DFT results

r2SCAN gives Au2CaSrSi2 [P-3m1] a mean atomic volume of 23.3 Å³/atom.

r2SCAN gives AlZnTi [P63/mmc] (+2% uniaxial strain along [1-100]) a ⟨ε⊥⟩ of -0.460 %.

r2SCAN gives MoNbN2 [R-3m] (at 6 GPa) a mean atomic volume of 10.3 Å³/atom.

OFR2 predicts that Ta3Cr5 [Cmmm] (+1.5% uniaxial strain along [010]) has a density of states within about 0.2 eV of the Fermi energy of 0.703 states/eV per atom, an E_strain of 1.904 meV atom⁻¹ and a σ_uniaxial (tensile > 0) of 2.952 GPa.

PBEsol predicts that AgSbS2 [Pnma] (at 3 GPa) (remark: doubtful) has a me* of 0.46 m_e.

r2SCAN predicts that SnSi5N8 [Pm] has an E_f of -0.98 eV atom⁻¹.

PBEsol+DMFT gives Ni3PdZr2HfSb4 [Pm] (-1.6% biaxial strain in the (001) plane) a largest long-lived d-shell local moment in the paramagnetic state of 0.057 μ_B, a max. d-shell μ_inst of 0.979 μ_B and an effective mass enhancement of 1.117.

TASK gives GaIn4P3As2 [Imm2] a 50th-percentile optical transition energy of 4.954 eV.

LDA predicts that a two-dimensional crystal of Ga2InTeSe2 (+3% uniaxial strain in its plane, at right angles to a shortest lattice vector, other dimensions held) (remark: doubtful) has an electron affinity (EA) of 4.29 eV.

PBEsol gives tetragonal perovskite TiBaO3 (+2.4% uniaxial strain along [110]) (remark: doubtful) a distance from titanium to the closest atom in its first coordination shell of 1.860 angstrom and a longest center-to-vertex distance in the Ti coordination polyhedron of 2.128 angstrom.

r²SCAN+SOC gives PbVO2 [R-3m] a net magnetic moment μ of 0.45 μB per atom.

N12-SX gives Ti2W2Co2NiPt [Cmmm] (+1% biaxial strain in the (001) plane) a calculated bandgap energy of 0.00 eV.

MACE-MPA-0 (machine-learned potential) gives Cu2Fe4Ti5Ta [I4/mmm] (remark: without LO-TO splitting) a maximum zone-center phonon frequency (no LO-TO splitting) of 275 cm⁻¹.

PBEsol predicts that Ru2CoSb [Fm-3m] has a density of 11.19 g/cm^3, a mean distance to the closest neighbouring atom of 2.642 angstrom, a lattice parameter a of 6.103 angstrom and an average distance from the Co site to its 8 nearest neighbors of 2.642 angstrom.

r2SCAN predicts that Ti2Mn2CSi2 [I4/mmm] (on the lattice of Mn2Zr2CSi2) has a net magnetic moment μ of 0.88 μB per atom.

HSE06 predicts that TiFe3Bi3PbO12 [R3] has an E_f of -1.63 eV atom⁻¹.